Q: What does TASK give for a Si vacancy near the interface of HfO2/SiO2 on Si(110) (2.8 Å into the Si from interface 1, the upper (110) face of Si against SiO2, at a site bonded to 4 Si) (remark: one site in one model; one charge is only metastable; includes a wider rearrangement of the stack; the same calculation in HSE06 missed its lab check)?
A: The Et − Ev (+1/0), Si is -0.76 eV.

Q: What does HSE06 give for an O vacancy with added 2 F near the interface of SiO2 on Si(001) (model 3) (located in Si, interface 1 at a distance of 0.3 Å) (remark: one site in one model; a metastable level; this method missed its lab check)?
A: The Et − Ev (+2/+1), Si is 0.16 eV.

Q: What does HSE06 give for a Si monovacancy near the interface between Al2O3 and Si(001) (3.0 Å into the Si from interface 2, the lower (001) face of Si against Al2O3, at a site bonded to 4 Si) (remark: one site in one model; one charge is only metastable; a nearby site is lower; a lower state of another sort isn't counted; this method missed its lab check)?
A: The Et − Ev (+2/+1), Si is -0.25 eV, the (+2/+1) charge transition level below the CBM of Si is 1.38 eV, the ε(+2/+1) − E_VBM, a-Al2O3 is 3.17 eV and the separation between the amorphous Al2O3 conduction-band edge and the +2/+1 trap level, EC − Et is 2.27 eV.

Task: estimate the HISS result for interstitial H near the interfaces of the ZrO2/SiO2 stack on Si(001) (0.7 Å into the amorphous SiO2 from interface 1, the upper (001) face of Si against SiO2, bonded to 2 Si at charge +1, bonded to 1 Zr at charge -1) (remark: one site in one model; its depth differs with its charge; the same calculation in HSE06 missed its lab check).
Answer: Et − Ev (+1/-1), Si 0.28 eV